Computed values

When Ni substituting for Pt in free-standing monolayer 1T-PtS2 is calculated with rev-vdW-DF2 (remark: not checked against measurements), the formation energy when neutral (from fcc Ni and fcc Pt) is 0.45 eV. When OH-substituted 1T-PtSe2 single layer, OH on the Se sublattice, free-standing is calculated with hybrid DFT (HSE06) (remark: a hybrid suits the metal reservoir poorly; not checked against measurements), the formation energy when neutral (from O2 gas, H2 gas and solid Se) is -0.22 eV. When W on Hf's site in free-standing monolayer 1T-HfS2 is calculated with rev-vdW-DF2 (remark: a lower bound, as the guest's own compounds aren't counted; not checked against measurements), the neutral dopant formation energy in Hf-rich conditions with bcc W as the dopant reference is 4.23 eV and the neutral dopant formation energy in S-rich conditions with bcc W as the dopant reference is -0.49 eV. When single H adatom on a freestanding 1T-HfSe2 monolayer is calculated with rev-vdW-DF2 (remark: depends on the cell's size; not checked against measurements), the E_f(q = 0), H2 gas reference is 1.01 eV. We ran r²SCAN+rVV10 on N2 on Se's site in free-standing monolayer 2H-MoSe2 (remark: the same atoms are lower as another defect; a lower bound, as the guest's own compounds aren't counted; not checked against measurements) and found that its formation energy at q = 0 under molybdenum-rich conditions with N2 gas as the nitrogen source is 1.88 eV and its formation energy at q = 0 under selenium-rich conditions with N2 gas as the nitrogen source is 2.91 eV. We ran rev-vdW-DF2 on V_Zr defect in a suspended 1T-ZrSe2 monolayer (remark: depends on the cell's size; not checked against measurements) and found that its formation enthalpy of the neutral defect relative to hcp Zr is 5.84 eV, its formation energy of the neutral defect under Zr-rich conditions is 5.84 eV and its formation energy of the neutral defect under Se-rich conditions is 1.95 eV. We ran hybrid DFT (HSE06) on OH-substituted 1T-SnSe2 single layer, OH on the Se sublattice, free-standing (remark: depends on the cell's size; not checked against measurements) and found that its formation energy when neutral (from O2 gas, H2 gas and solid Se) is -1.64 eV. When OH-substituted 1T-ZrS2 single layer, OH on the S sublattice, free-standing is calculated with hybrid DFT (HSE06) (remark: depends on the cell's size; a lower bound, as the guest's own compounds aren't counted; not checked against measurements), the neutral formation energy, Zr-rich, with O from O2 gas and H from H2 gas is -4.20 eV and the neutral formation energy, S-rich, with O from O2 gas and H from H2 gas is -1.55 eV.